near-interface Ge_Ga in an a-HfO₂/a-InGa₃Zn₂O₈ stack, 3.3 Å into the a-InGa₃Zn₂O₈ from interface 1; r²SCAN (remark: one site in one model; shallow levels aren't counted; includes a wider rearrangement of the stack); Fermi-level-independent charge state in the band gap of amorphous InGa₃Zn₂O₈: 1 e
Al1 Ir1 (space group Pm-3m), Ir vacancy defect; r²SCAN (remark: not checked against measurements); migration volume ΔV_m: 4.0 Å3; attempt frequency from Vineyard theory: 28 THz; imaginary mode frequency at the transition state (absolute value): 2.6 THz
CsCl-type LaZn (space group Pm-3m), r2SCAN-relaxed structure; PBEsol + Boltzmann transport with a constant mean free path (remark: the same calculation in r2SCAN missed its lab check; the lattice has imaginary phonons at 295 K in one or more functionals); weak-field ordinary Hall coefficient at 295 K: -0.991 ×10⁻¹⁰ m³/C
surface reaction CH₂C(CH)CH₂_ads → CH₂CCH₂_ads + CH_ads on tetragonal WSi₂(112), Si termination; rev-vdW-DF2 (remark: the barrier may be too low, as DFT didn't follow the whole path); C···C distance in the TS, breaking bond: 2.22 Å; ν_imag of the transition state (magnitude, slab frozen): 115 cm^-1; Q_ads^TS (Bader, net): -2.95 e; ZPE(TS) − ZPE(reactant state): -0.11 eV
amorphous HfF4, reaction Hf(Me2amd)* + 3 F* → Hf vacancy + HfF3(Me2amd)(g) (Me2amd = N,N'-dimethylacetamidinate) at a top Hf atom (originally bonded to 6 F), 1.39 nm² cell; ωB97M-V//r²SCAN+rVV10 (remark: not checked against measurements; one site of one small amorphous model); energy cost of releasing the etch product from the surface into the gas phase: 3.79 eV
tetragonal P42/nmc ZrO₂ with La and Nb substituting 3.12% and 3.12% of the cations, respectively, fully relaxed Zr₃₀LaNbO₆₄ supercell, one special quasi-random structure; HSE (remark: not checked against measurements); theoretical energy band gap (counting any defect levels): 5.1 eV
Al(iPr-amd)(CH3) adsorbed on Cu(111), iPr-amd: N,N'-diisopropylacetamidinate; rev-vdW-DF2; Bader net charge Q_ads: 0.48 e; adsorption-induced work function shift Δφ for a surface area of 1.41 nm² per adsorbate: -0.99 eV; highest unscaled harmonic adsorbate frequency ω_max: 3057 cm^-1
vacancy-compensated Fe-doped HfO₂ (monoclinic, P21/c) with 18.8% Fe on cation sites and 4.69% vacancies on O sites, fully relaxed Hf₂₆Fe₆O₆₁ supercell, one special quasi-random structure; r²SCAN+rVV10; effective coordination number of Fe: 5.1; average length of bonds to Fe: 2.000 Å; effective coordination number of Hf: 6.5; average length of bonds to Hf: 2.114 Å; effective coordination number of O: 3.3; average length of bonds to O: 2.095 Å
[H₂O···SiH(NH₂)₃]‡ transition state on the gas-phase pathway to H₂ + Si(OH)(NH₂)₃, singlet path; second reactant: a molecular model of a hydride on nitride; surface modeled: silicon nitride; ωB97X-D3(BJ); imag. freq. (abs. value): 984 cm^-1; r(H–Si) for the extra bond linking the two reactants: 1.91 Å; bond order (Mayer) of the additional H···Si bonding interaction between the reactants: 0.15; net charge of the first reactant fragment from Hirshfeld population analysis: 0.10 e
amorphous Al₂O₃ with 7.2 OH/nm², reaction MoCl5 → MoCl4* + Cl* at a full inhibitor layer of ethanol (bound by EtOH + OH* → C2H5O* + H2O; 5.4 per nm²), less one molecule per cell,, supercell area 1.11 nm², p_gas = 10 Pa; transition-state theory on HSE06-D3(BJ)//r²SCAN+rVV10 (remark: not checked against measurements; from a constrained structure, not a true saddle; one patch of a glass that a learned potential made; the slab has a lower form; the true top may be higher; with estimated vibrations); lg(k/s⁻¹) for the reaction starting from the adsorbed state, 400 °C: -2.8
a single Rh adatom on Ru(0001), with a quarter layer of O in hcp hollows (2×2), unreacted with the surface; GGA-PBEsol (remark: the same calculation in r2SCAN+rVV10 missed its lab check); adsorption energy relative to the isolated gas-phase atom (positive = exothermic): 4.87 eV
Ca–Sn pair (neutral atoms, isolated), lowest electronic state found, interaction energy divided by the bare nuclear Coulomb repulsion; scalar-relativistic r²SCAN (remark: not checked against measurements); Coulomb screening function at an internuclear distance of 1.2 Å: 0.00630; Coulomb screening function at an internuclear distance of 1.3 Å: 0.00466; Coulomb screening function at an internuclear distance of 1.4 Å: 0.00342; Coulomb screening function at an internuclear distance of 1.5 Å: 0.00250; Coulomb screening function at an internuclear distance of 1.6 Å: 0.00182; Coulomb screening function at an internuclear distance of 1.8 Å: 0.000960
SiH₄ adsorbed on hydroxylated rutile SnO₂(110), with 4.7 terminal OH and 4.7 bridging OH per nm², molecular adsorption, coverage 0.78 nm⁻²; HSE06-D3//r²SCAN+rVV10 (remark: not checked against measurements; depends on the slab's thickness); adsorption energy E_ads (negative = exothermic): -0.31 eV
H-terminated Si(110) (one H per surface Si atom), etch step (*Si)(*SiH)2SiH + H2(g) → (*Si)(*SiH)SiH2 + *SiH2 (H2 breaking the Si-Si chain bond), simulation box with 1.25 nm² in-plane area; HSE06-D3(BJ)//r²SCAN+rVV10 (remark: r2SCAN+rVV10 missed its lab check on barriers); activation energy from the adsorbed state: 2.92 eV; transition state energy E_TS referenced to the free reactants: 2.87 eV; reverse barrier: 2.10 eV
single aluminum atom adsorbed on the Al/Cu-terminated (20-1) facet of C2/m-structured CuAl, most favorable surface distortion found within the unreconstructed surface's cell, bulk β = 125°; RPBE + transition-state theory with r²SCAN vibrations (remark: the same calculation in r2SCAN missed its lab check on pure metals' adatoms; this form of the face wouldn't be stable in equilibrium); lg D_defect (D in cm²/s, 300 °C, along [0-10]): -6.5; log10(δD_s / cm³ s⁻¹) at 100 °C along [0-10], stoichiometric crystal: -18.6; log10(δD_s / cm³ s⁻¹) at 300 °C along [0-10], stoichiometric crystal: -15.6; log10(δD_s / cm³ s⁻¹) at 400 °C along [0-10], stoichiometric crystal: -14.7
4H-SiC, Ba dopant on a Si site, polytype 4H, cubic (k) Si site, charge state -2, direction-averaged, carrier scattering of phonons omitted; PBEsol (partly with r²SCAN force constants) + T-matrix and Boltzmann transport (remark: the same calculation in r2SCAN missed its lab check on dopants that give free carriers; the defect's scattering is probably a little low; from a small supercell, whose images affect the defect strongly); critical defect concentration for a 10% drop in κ_L at 300 K: 1.5e+18 cm⁻³; critical defect concentration for a 50% drop in κ_L at 300 K: 2.6e+19 cm⁻³
Si–Si bond scission by aqueous OH⁻ in SiH(GeH₃)(SiH₃)-SiH₃ (SiGe cluster model), 3 extra explicit H2O, [etchant] = 1 M, associative pathway; ωB97M-V/C-PCM//B3LYP-D4 (remark: this method missed its lab check; the change with temperature is unreliable); decadic logarithm of the Eyring–Polanyi rate per bond in s⁻¹ at 80 °C with etchant at 1 mol dm⁻³: 3.9
interstitial O in amorphous In-Ga-Zn oxide (In:Ga:Zn = 3:1:1), at a site where it rests at charge 0 as a peroxide ion, with O bonded to In at 2.23 Å, In at 2.26 Å, and O bonded to In at 2.08 Å, Ga at 2.14 Å; HSE (remark: a learned potential made the glass; not checked against measurements, and a related check on crystals missed; one site in one model); (0/2-) CTL above the VBM: 2.17 eV
amorphous oxide with a metal composition of In:Ga:Zn = 1:3:6, Zn atom (neighbours O at 1.88, 1.91, 2.04 and 2.12 Å; nearest metal Zn at 2.80 Å; 2.62 Å from the defect) at an O vacancy (charge +1; the missing O was bonded to 1 Ga and 2 Zn; nearest metals Ga at 1.6 Å, Zn at 1.7 Å, Zn at 2.6 Å, Ga at 3.0 Å and Zn at 3.7 Å); r²SCAN (remark: not checked against measurements; a learned potential made the glass; the isotropic part lacks core polarization; this form is never the stable one in HSE06); contact hyperfine coupling to the Zn-67 nucleus: -6.1 MHz; ⁶⁷Zn hyperfine principal value (smallest in magnitude): -5.9 MHz; intermediate-magnitude principal value of the ⁶⁷Zn hyperfine tensor: -6.0 MHz; ⁶⁷Zn hyperfine coupling A_zz (largest-magnitude principal value): -6.3 MHz
reaction Nb(SiH₃)F₄(g) + e⁻ → Nb(SiH₃)F₃⁺(g) + F⁻(g) + e⁻; B2GP-PLYP-D3(BJ)//ωB97X-D3(BJ) (remark: not checked against measurements; a ground state's spin is unsure); thermochemical threshold E_th(0 K): 9.71 eV
Ge–Tc pair (neutral atoms, isolated), lowest electronic state found, interaction energy divided by the bare nuclear Coulomb repulsion; scalar-relativistic r²SCAN (remark: not checked against measurements; r2SCAN's free Tc atom has a configuration that isn't the lowest in CCSD(T)); Coulomb screening function at an internuclear distance of 1 Å: 0.00758; Coulomb screening function at an internuclear distance of 1.1 Å: 0.00532; Coulomb screening function at an internuclear distance of 1.2 Å: 0.00370; Coulomb screening function at an internuclear distance of 1.3 Å: 0.00254; Coulomb screening function at an internuclear distance of 1.4 Å: 0.00166; Coulomb screening function at an internuclear distance of 1.5 Å: 0.00104
Cu1 Pt7 (space group Fm-3m), r2SCAN-relaxed structure; r²SCAN; ρ₀λ product (constant mean free path approximation): 5.04 ×10⁻¹⁶ Ω m²
N2 O1 Si2 (space group Cmc2₁), N vacancy defect, charge 0, spin 1/2, about C1 symmetry, nucleus: Si with 1 O at 1.62 Å and 3 N at 1.72 to 1.73 Å, 3.04 Å from the atom with the most spin; PBEsol on HSE06 geometries (remark: a lower, rearranged state exists; the state is in doubt); local spin population from Voronoi analysis: 0.009 electrons
NH₃ adsorbate on clean α-quartz SiO₂(0001), siloxane-terminated, molecular adsorption, coverage 0.70 nm⁻²; CCSD(T)-corrected RPA+rSE//r²SCAN+rVV10 (remark: not checked against measurements); adsorption energy E_ads (negative = exothermic): -0.16 eV